Computed values

With r2SCAN meta-GGA, we obtain for MgCu2Si [Cmcm] an unscreened Drude plasma frequency ħω_p of 5.84 eV, an unscreened plasma energy (minimum over polarisation directions) of 5.35 eV, an energy of the lowest-lying plasmon of 16.15 eV, a −ε_1/ε_2 at 633 nm of 0.20, a solar absorptance α_s (opaque) of 36 % and a daylight transmittance of a 10 nm film of 25 %.

Calculations on Ca3Au4In2Ga2 [P-3m1] with r2SCAN meta-GGA yield an unscreened Drude plasma frequency ħω_p of 4.82 eV, an unscreened plasma energy (minimum over polarisation directions) of 4.50 eV, an energy of the lowest-lying plasmon of 11.44 eV, a −ε_1/ε_2 at 633 nm of 0.12, a solar absorptance α_s (opaque) of 38 % and a daylight transmittance of a 10 nm film of 25 %.

Calculations on Sr2Pt6SiAs [R-3m] with r2SCAN meta-GGA yield an unscreened Drude plasma frequency ħω_p of 3.67 eV, an unscreened plasma energy (minimum over polarisation directions) of 2.39 eV, an energy of the lowest-lying plasmon of 11.42 eV, a solar absorptance α_s (opaque) of 46 %, a daylight transmittance of a 10 nm film of 29 % and a width of the hyperbolic region of 0.00 eV.

With r2SCAN meta-GGA, we obtain for MnCoCuZn [F-43m] an unscreened Drude plasma frequency ħω_p of 6.39 eV, an energy of the lowest-lying plasmon of 14.39 eV, a −ε_1/ε_2 at 633 nm of 0.39, a solar absorptance α_s (opaque) of 38 %, a daylight transmittance of a 10 nm film of 29 % and an average interband dielectric loss factor ε″ over the 800–2500 nm band of 15.

Calculations on Sc2Mg2Ag2AuIn [P-4m2] with r2SCAN meta-GGA yield an unscreened Drude plasma frequency ħω_p of 4.58 eV, an unscreened plasma energy (minimum over polarisation directions) of 4.35 eV, an energy of the lowest-lying plasmon of 11.56 eV, a −ε_1/ε_2 at 633 nm of 0.45, a solar absorptance α_s (opaque) of 40 % and a daylight transmittance of a 10 nm film of 43 %.

With r2SCAN meta-GGA, we obtain for La2YMgC [P4/mmm] an unscreened Drude plasma frequency ħω_p of 2.85 eV, an unscreened plasma energy (minimum over polarisation directions) of 2.67 eV, an energy of the lowest-lying plasmon of 11.41 eV, a solar absorptance α_s (opaque) of 48 %, a daylight transmittance of a 10 nm film of 30 % and a width of the hyperbolic region of 0.00 eV.

Calculations on MgHf2Pt9 [P4/mmm] with r2SCAN meta-GGA yield an unscreened Drude plasma frequency ħω_p of 3.78 eV, an unscreened plasma energy (minimum over polarisation directions) of 3.64 eV, a solar absorptance α_s (opaque) of 44 %, a daylight transmittance of a 10 nm film of 11 %, a width of the hyperbolic region of 0.00 eV and an average interband dielectric loss factor ε″ over the 800–2500 nm band of 21.

Calculations on Hf2Ga3 [Fdd2] with r2SCAN meta-GGA yield an unscreened Drude plasma frequency ħω_p of 3.53 eV, an unscreened plasma energy (minimum over polarisation directions) of 2.90 eV, an energy of the lowest-lying plasmon of 16.25 eV, a solar absorptance α_s (opaque) of 46 %, a daylight transmittance of a 10 nm film of 21 % and a width of the hyperbolic region of 0.00 eV.